Calculated properties

Crystal & Space group & System & Theory & Result & measured \\
\hline
LaAu$_{2}$ & P6/mmm & - & r²SCAN & calculated E$_{g}$ 0.0 eV & - \\
Mn3FeGe4 & R3 & at 6 GPa & PBEsol & magnetic moment per atom 0.9 Bohr magnetons per atom & - \\
Sn$_{2}$As$_{2}$O$_{7}$ & P2$_{1}$/c & - & MACE-MPA-0 (machine-learned potential) & modulus of rigidity (Hill average) 16.70 GPa; E$_{Hill}$ 38.76 GPa; Poisson's ratio (Voigt–Reuss–Hill average) 0.161; longitudinal sound speed in the polycrystalline material 3.116 km/s; S-wave velocity of the polycrystalline material 1.981 km/s; elastic-constant Debye temperature T$_{D}$ 248.8 K & - \\
NdPrCo$_{10}$ & Pmmm & - & PBE & a 3.932 Å; b-axis lattice constant 5.027 Å; cell parameter along the c axis 8.713 Å & - \\
YAl$_{2}$ & Fd$\bar{3}$m & - & PBEsol & bulk modulus B 82 GPa & bulk modulus = 80 GPa \\
RbNaH2O2 & Pm & - & r²SCAN & m$_{e}$* 0.53 m_0 & - \\
Ba$_{2}$TiPbO$_{6}$ & P4/mmm & - & SevenNet-0 (machine-learned potential) & bulk modulus B 118 GPa & - \\
rock-salt LaS & Fm-3m & - & r²SCAN & density of states within about 0.2 eV of the Fermi energy 0.544 states/eV per atom; Fermi velocity averaged over the Fermi surface 7.376 10⁵ m/s & - \\
SiSn & Pmma & -0.8% biaxial strain in the (001) plane & PET-MAD-S 1.6 (machine-learned potential) & atomic volume 27 Å^3/atom & - \\
Pt$_{5}$NiSn$_{5}$ & P2$_{1}$/m & - & PBE & heat of formation -0.4 eV/atom & - \\
Sr2ZrSnO6 & P4/mcc & - & PBE & heat of formation -2.8 eV/atom & - \\
BaSrHf2O6 & Amm2 & - & PBEsol & atomic volume 14 Å^3/atom & - \\
Ba$_{4}$Nb$_{2}$O$_{9}$ & P$\bar{3}$m1 & - & HSE06@PBE & calculated minimum direct energy gap 4.874 eV & - \\
Ge1 H2 Hg1 O4 & Pmc2$_1$ & - & MACE-MPA-0 (machine-learned potential) & heat of formation -1.1 eV/atom & - \\
Cd$_{4}$P$_{6}$ICl & C2 & -0.8% biaxial strain in the (010) plane & PBE0@PBE & calculated minimum direct energy gap 2.912 eV & - \\
Bi2Te2S & - & sheet, +1% biaxial strain in its plane & PBE0@PBE & EA 4.3 eV & - \\